First-principles data

Formula; Case; Method; Highest harmonic vibrational frequency [cm⁻¹]
aqueous [Cd(C₂H₄O₇P₂)(H₂O)₄]²⁻ ion; "distorted octahedral, singlet, ligand bound by 2 phosphoryl O, protonated at alcohol O; ligand, in any protonation state: 1-hydroxyethane-1,1-diphosphonate"; B3LYP-D4/C-PCM with no outer waters; 3825
[Cu(NH₃)₄(H₂O)₂]2+ cation in aqueous media; octahedral, one unpaired electron; B3LYP-D4/C-PCM with no outer waters; 3847
water-solvated [WO₂(H₂PO₄)(OH)(H₂O)₂] complex; "distorted octahedral, singlet, ligand bound by 1 phosphoryl O, protonated at phosphoryl O ×2; ligand, in any protonation state: phosphate"; B3LYP-D4/C-PCM with no outer waters; 3816
[Mo(H₂PO₄)(H₂O)₅]2+ cation in aqueous media; "octahedral, quartet, ligand bound by 1 phosphoryl O, protonated at phosphoryl O ×2; ligand, in any protonation state: phosphate"; B3LYP-D4/C-PCM with no outer waters; 3790
aqueous [Co(NH3)4(OH)(H2O)]²⁺; octahedral, singlet; B3LYP-D4/C-PCM with no outer waters; 3802
[AsCl₄]⁻(aq); distorted seesaw, singlet; B3LYP-D4/C-PCM with no outer waters; 348
aqueous [Si(C2H4NO2)(OH)5]²⁻; "octahedral, singlet, ligand bound by 1 amine N; ligand, in any protonation state: glycinate"; B3LYP-D4/C-PCM with no outer waters; 3834
water-solvated [MoO₂(C₄H₅O₆)(OH)(H₂O)] complex; "distorted octahedral, singlet, ligand bound by 1 alcohol OH and 1 carboxyl O, protonated at alcohol O, carboxyl O and coordinated alcohol O; ligand, in any protonation state: L-tartrate"; B3LYP-D4/C-PCM with no outer waters; 3792